First-principles data

## lanthanum gold gallium germanide La3AuGa3Ge2 [P31m], point defect Cd_Au, 1 in 6
HSE06 results
remark: doubtful: it includes the strain energy of another functional's geometry
substitution energy: 0.95 eV

## titanium molybdenum telluride TiMo3Te8 [Pmm2]
r2SCAN+rVV10 results
lattice constant a: 3.576 Å
lattice constant b: 14.00 Å
lattice constant c: 6.233 Å

## Ag4Al3GaTe8 [Cm]
HSE06 results
remark: doubtful
theoretical band gap: 0.36 eV

## Bi2Sb2Te3 [R-3m], (11-20) surface, 8.7 Å film
HSE06 results
electron affinity: 4.12 eV

## GaIn3AsSb3 (11-20) surface [R3m], 8.9 Å film
HSE06 results
theoretical smallest direct gap: 1.324 eV

## W2SSeTe2 [P3m1], neutral point defect V_W (next to 3 S and 3 Se), 24-atom cell
r²SCAN results
remark: doubtful: the moment doesn't fit the electron count, so bands are partly filled on this k-mesh
net spin moment of the cell: 0.554 μB
largest spin moment on one atom: 0.056 μB

## Pd-Cu compound PdCu [R-3m], (10-10) facet, 9.3 Å film
HISS results
work function: 4.78 eV

## Cu2CaSiSe3Te [Cm]
r²SCAN results
volume: 24.1 Å³ per atom

## Al4In3As4Sb3 [P1], neutral point defect V_As (site 3 of 4), 42-atom cell, from the pure elements
PBEsol results
remark: doubtful
formation energy: 2.41 eV

## W10GeSi5 [C2], Al substituting for Si (next to 2 Ge and 8 W), 1 in 10
PBEsol results
substitution energy: 0.36 eV

## lithium azide (LiN3) [C2/m], (010) facet, 11.5 Å film
HSE06 results
electron affinity: 1.49 eV

## Mg-La-Ga compound MgLa2Ga2 [P4/mbm], point defect Li_Ga, 1 in 12
HSE06 results
density of states within about 0.4 eV of the Fermi level: 0.809 states/eV per atom

## SrIr2Ge2 [I4/mmm], Pt substituting for Ir, 1 in 10
r2SCAN+SOC results
density of states within about 0.4 eV of the Fermi level: 0.278 states/eV per atom

## MoNb3CN2 (100) surface [Immm], 6.5 Å film
PBEsol results
work function: 3.55 eV

## Mg-In-Ga compound Mg4In5Ga [P-1], (100) facet, 10.2 Å film
r²SCAN results
work function: 3.82 eV

## TaZr2C2N (11-20) surface [P3m1], 9.7 Å film
HSE06 results
theoretical band gap: 0.00 eV

## cesium lithium bromide Cs3Li2Br5 [Cm], point defect I_Br (3-fold site), 1 in 15
PBEsol results
substitution energy: 0.62 eV

## β-copper tetraborate
HSE06 results
remark: doubtful
theoretical widest gap near the Fermi level: 4.122 eV

## Ba-Ca-Zn compound BaCaZn [C2/m], (010) facet, 8.8 Å film
r2SCAN+SOC results
remark: doubtful: it includes the strain energy of another functional's geometry
surface energy: 0.45 J/m²

## Sc8SiAs3Te4 [R-3m], neutral point defect As_Sc (next to 3 As and 3 Te), 32-atom cell
PBEsol results
density of states within about 0.4 eV of the Fermi level: 0.374 states/eV per atom

## NaGaO2 [I-42d], (110) surface, 7.3 Å film
HSE06 results
surface energy: 1.15 J/m²

## yttrium tin telluride Y3SnTe2 [Immm]
PBEsol results
bulk modulus: 63 GPa

## plutonium osmium boride PuOsB4 [Cmmm], (010) facet, 14.1 Å film
optPBE-vdW results
remark: not the ground state; doubtful: it includes the strain energy of another functional's geometry
surface energy: 2.72 J/m²

## La-Y-Ru-Cu compound LaYRuCu [F-43m], (110) facet, 12.2 Å film
vdW-DF3-opt1 results
density of states within about 0.2 eV of the Fermi level: 0.651 states/eV per atom

## β-gallium(II) sulfide [P63/mmc], point defect Ir_S, 1 in 16
r2SCAN+rVV10 results
lattice constant a: 3.613 Å
lattice constant c: 14.56 Å
mean distance from the doped site to its 3 nearest neighbours: 2.380 Å
change in volume per atom: -4.383 %

## D019 Ir3Mo (0001) surface, 6.6 Å film
r²SCAN results
mean distance to the nearest neighbour: 2.643 Å
distance between the film's outermost nuclei: 4.288 Å
shortest distance between two atoms: 2.633 Å

## calcium indium oxide Ca9In3O2 [P-3m1], point defect Ge_In (site 2 of 2), 1 in 6
MS1 results
density of states within about 0.4 eV of the Fermi level: 0.593 states/eV per atom

## Al2InNAs2 [P3m1]
r2SCAN+rVV10 results
formation energy: -0.46 eV per atom

## Ag-In-Sn compound AgInSn [R3m], (11-20) facet, 6.7 Å film
r2SCAN+SOC results
remark: doubtful
density of states within about 0.2 eV of the Fermi level: 0.249 states/eV per atom

## Sc-Pt-Pd-Zn compound Sc4PtPd2Zn [R-3m], point defect Ta_Sc (14-fold site), 1 in 16
r²SCAN results
lattice constant a: 4.647 Å
lattice constant c: 23.01 Å
mean distance from the doped site to its 14 nearest neighbours: 3.006 Å
change in volume per atom: -0.252 %

## scandium nickel iodide Sc7NiI12 [R-3], neutral point defect I_i, 40-atom cell, from the pure elements
HSE06 results
remark: doubtful: it includes the strain energy of another functional's geometry
formation energy: 0.87 eV

## Nb2Na2Se3S [P3m1], neutral point defect V_Se (site 3 of 3), 32-atom cell, from the pure elements
r2SCAN+rVV10 results
formation energy: 4.08 eV